Calculated properties

[r2SCAN meta-GGA] VMn3Al2 (P-3m1): formation enthalpy = -0.4 eV/atom
[r2SCAN meta-GGA] CdZnGeO3 (P2_1/c): average volume per atom = 15 Å3/atom
[r²SCAN+rVV10] Hg2Te (P3_121): average volume per atom = 30 Å3/atom
[r2SCAN meta-GGA] LiAgGeO2 (P21/c): magnetic moment = 0.0 μB/atom
[r2SCAN meta-GGA] MnCo3Ga4 (P4/mmm), (103) surface: γ_surf = 1.6 J m-2
[r²SCAN with spin-orbit coupling in second variation] FeIrGa (Imm2): orbital moment mL of the most magnetic atom calculated with r²SCAN = 0.053 μB
[r2SCAN meta-GGA] La2TiAu4O2 (Cmcm): formation enthalpy = -1.7 eV/atom
[rev-vdW-DF2] GeSb4Te6S (P-3m1): formation enthalpy = -0.1 eV/atom